Computed values

We ran RPBE on the Si vacancy on Si-terminated C11b MoSi2(112) (top atoms shifted to the lowest form found in the cut's own cell) (remark: the same calculation in r2SCAN missed its lab check on pure metals' adatoms; may depend on the cell's size; this form of the face wouldn't be stable in equilibrium; may not be converged with the cell's size) and found that its activation energy for diffusion along [11-1] (formation + migration), stoichiometric crystal at 300 °C is 1.72 eV and its activation energy for diffusion perpendicular to [11-1] (formation + migration), stoichiometric crystal at 300 °C is 0.99 eV.